According to r2SCAN, the MnFeGa(11-24) surface (space group No. 194) has a surface energy of 1.66 J m-2. At the r2SCAN level, the BaAg2SnTe4(010) surface (space group No. 23) shows a surface energy of 0.19 J m-2. At the r2SCAN level, the Hf4TaRu5(215) surface (space group No. 123) shows a surface energy of 2.60 J m-2. According to r²SCAN+rVV10, the (001) surface of Y2BC2 (space group I4/mmm) has a surface energy of 1.87 J m-2. According to r2SCAN, a (100)-oriented surface of calcium sulfate (CaSO4) (space group No. 141) has a surface energy of 0.39 J m-2. At the r2SCAN level, the (110) surface of TmPt2Si (space group Pnma) shows a surface energy of 1.54 J m-2. According to r2SCAN, the (100) surface of NaMg30AlO32 (space group P4/mmm) has a surface energy of 1.03 J m-2. At the r2SCAN level, the MgHgZn2S4(001) surface (space group No. 121) shows a surface energy of 0.69 J m-2. According to r2SCAN, the (40-41) surface of Zr7Pd3 (space group P63mc) has a surface energy of 1.68 J m-2. At the r²SCAN+rVV10 level, the hexagonal cadmium telluride(10-10) surface shows a surface energy of 0.33 J m-2. According to r2SCAN, the Pb7Sn8NbTe16(20-1) surface (space group No. 8) has a surface energy of 0.23 J m-2. According to r2SCAN, the LaNi4Si(010) surface (space group No. 65) (no spin) has a surface energy of 1.71 J m-2.